Within DD-PBE0 on HSE06 geometries, ruthenium replacing aluminum in corundum (aluminum(III) oxide) (charge 0, spin 1/2, about C3 symmetry, nucleus: Al with 6 O at 1.85 to 1.97 Å, 2.81 Å from the atom with the most spin, mean of 3 alike) is found to have a quadrupole coupling eQVzz/h of ²⁷Al of -1.67 MHz and a net spin on the atom (in its Voronoi cell) of 0.001 electrons.
Tungsten replacing aluminum in wurtzite aluminium nitride (space group P6_3mc) (charge -1, spin 2, about Cs symmetry, nucleus: Al with 4 N at 1.85 to 1.91 Å, 2.92 Å from the atom with the most spin, mean of 2 alike) was studied in hybrid DFT (HSE06) (remark: sensitive to the k-mesh), where its quadrupole coupling eQVzz/h of ²⁷Al equals -3.97 MHz, its field-gradient asymmetry η equals 0.28, its net spin on the atom (in its Voronoi cell) equals 0.103 electrons, its net s spin on the atom (in its PAW sphere) equals 0.002 electrons, its net p spin on the atom (in its PAW sphere) equals 0.012 electrons and its net d spin on the atom (in its PAW sphere) equals 0.015 electrons.